Calculated properties

compound	symmetry	case	method	remark	result
VW2GeSi5	I4mm	Ta substituting for V, 1 in 4	PBEsol	-	density of states within about 0.4 eV of the Fermi energy 0.247 states/eV per atom
monoclinic SnPt2Ca2	C2/m, no. 12	tin-site indium (In_Sn), sublattice concentration 1/6	HSE06	-	density of states within about 0.4 eV of the Fermi energy 0.354 states/eV per atom
Co4Pd3	P3m1	-	r2SCAN+rVV10	-	density of states within about 0.4 eV of the Fermi energy 0.847 states/eV per atom; spin polarization ratio near the Fermi energy -67.30 %; maximum local spin moment 2.178 μB
trigonal Sn2ScBa3O9	P-3m1, no. 164	-	SCAN+rVV10	-	density of states within about 0.4 eV of the Fermi energy 0.610 states/eV per atom
VMo2NbS8	Cm	neutral Mo vacancy (site 2 of 2), 24-atom cell	TASK	doubtful: the cell, or its vacuum, may be too small for this result	density of states within about 0.4 eV of the Fermi energy 0.335 states/eV per atom
orthorhombic AlNb4C2	Cmcm, no. 63	-	HSE06	-	density of states within about 0.4 eV of the Fermi energy 0.331 states/eV per atom
cubic Zn4FeSc	F-43m, no. 216	neutral scandium monovacancy (V_Sc), periodic cell with 24 atoms	PBEsol	-	density of states within about 0.4 eV of the Fermi energy 0.569 states/eV per atom; spin polarization ratio near the Fermi energy -78.04 %; total spin magnetic moment of the cell 6.799 μB; maximum local spin moment 2.308 μB
trigonal AlB7P6As2	P3m1, no. 156	-	r2SCAN	-	density of states within about 0.4 eV of the Fermi energy 0.144 states/eV per atom
orthorhombic Rh3Ni3MnTa	Amm2, no. 38	-	r2SCAN	-	density of states within about 0.4 eV of the Fermi energy 0.713 states/eV per atom; spin polarization ratio near the Fermi energy -6.39 %; maximum local spin moment 3.755 μB; formation energy referenced to the P4/mmm phases of TaMnRh6 and TaMnNi6 -12.02 meV atom⁻¹
tetragonal Ga2RuV5	P-4m2, no. 115	neutral gallium-on-vanadium antisite (Ga_V) (site 1 of 2), periodic cell with 32 atoms	HSE06	-	density of states within about 0.4 eV of the Fermi energy 0.513 states/eV per atom
trigonal Hf3S4Te2	P3m1, no. 156	neutral hafnium monovacancy (V_Hf) (site 3 of 3), periodic cell with 36 atoms	r2SCAN+D3(BJ)	doubtful: the cell, or its vacuum, may be too small for this result	density of states within about 0.4 eV of the Fermi energy 0.182 states/eV per atom
Ti3Mn3SiAs2	P-62m	P substituting for As, 1 in 6	r2SCAN	doubtful	density of states within about 0.4 eV of the Fermi energy 0.633 states/eV per atom; spin polarization ratio near the Fermi energy -19.73 %; total spin magnetic moment of the cell 22.72 μB; maximum local spin moment 3.250 μB
cubic InAu3	Pm-3m, no. 221	neutral indium-on-gold antisite (In_Au), periodic cell with 32 atoms	r2SCAN	doubtful	density of states within about 0.4 eV of the Fermi energy 0.329 states/eV per atom
MgGa2	I4/mmm	-	LDA	-	density of states within about 0.4 eV of the Fermi energy 0.396 states/eV per atom
tetragonal Ti3Hf2CN4	I4mm, no. 107	hafnium-site zirconium (Zr_Hf) (next to 1 C and 5 N), 10% Zr doping	r2SCAN	-	density of states within about 0.4 eV of the Fermi energy 0.358 states/eV per atom
LiFePb2O6	R3	-	PBEsol	-	density of states within about 0.4 eV of the Fermi energy 0.315 states/eV per atom; spin polarization ratio near the Fermi energy -64.74 %; maximum local spin moment 1.408 μB
Ti2NbAl9	I4/mmm	neutral Ti vacancy, 48-atom cell	HSE06	-	density of states within about 0.4 eV of the Fermi energy 0.260 states/eV per atom
tetragonal AlAu3Pd4	I4/mmm, no. 139	neutral aluminum-on-gold antisite (Al_Au) (next to 4 Al and 8 Pd), periodic cell with 32 atoms	r2SCAN	-	density of states within about 0.4 eV of the Fermi energy 0.271 states/eV per atom
cubic MoNb3	Fm-3m, no. 225	neutral molybdenum monovacancy (V_Mo), periodic cell with 32 atoms	LDA	-	density of states within about 0.4 eV of the Fermi energy 1.144 states/eV per atom
La3Pt4Cd4	Immm	-	PBEsol	-	density of states within about 0.4 eV of the Fermi energy 0.544 states/eV per atom
orthorhombic Cd4Ca3	Immm, no. 71	-	PBEsol	-	density of states within about 0.4 eV of the Fermi energy 0.655 states/eV per atom; modulus of rigidity (Hill average) 16.66 GPa; Young's modulus E in the Hill approximation 43.02 GPa; maximum zone-centre vibrational frequency of the computational cell 175.5 1/cm; VRH Poisson's ratio 0.291; longitudinal sound velocity vl (polycrystalline) 3.353 km s⁻¹
rhombohedral In3Pd4	R-3, no. 148	indium-site zinc (Zn_In), sublattice concentration 1/12	PBEsol	-	density of states within about 0.4 eV of the Fermi energy 0.389 states/eV per atom
cubic Fe11Si5	Pm-3m, no. 221	iron-site manganese (Mn_Fe) (next to 3 Fe and 5 Si), sublattice concentration 1/22	HSE06	-	density of states within about 0.4 eV of the Fermi energy 0.368 states/eV per atom; spin polarization ratio near the Fermi energy -31.73 %; total spin magnetic moment of the cell 50.9 μB; maximum local spin moment 3.173 μB
tetragonal BiZr8	I4/mmm, no. 139	-	r2SCAN+SOC	-	density of states within about 0.4 eV of the Fermi energy 1.098 states/eV per atom